Calculated properties

With PBEsol on HSE06 geometries, we obtain for the Be$_{\mathrm{Al}}$–H$_{\mathrm{i}}$ complex in AlN (charge -1, spin 1/2, about Cs symmetry, nucleus: Al with 4 N at 1.90 to 1.92 Å and 1 H at 2.05 Å, 2.05 Å from the atom with the most spin) (remark: this charge is never the stable one; the sign means little, as η is near 1) a quadrupole coupling constant C$_Q$(²⁷Al) of -1.73 MHz. Calculations on the Cl$_{\mathrm{O}}$–N$_{\mathrm{O}}$ complex in α-Al$_2$O$_3$ (charge +1, spin 1/2, about C1 symmetry, nucleus: Al with 5 O at 1.87 to 1.99 Å and 1 N at 1.93 Å, 1.93 Å from the atom with the most spin) with r2SCAN on HSE06 geometries yield a quadrupole coupling constant C$_Q$(²⁷Al) of -4.28 MHz and a net unpaired spin inside the atomic Voronoi polyhedron of 0.000 electrons.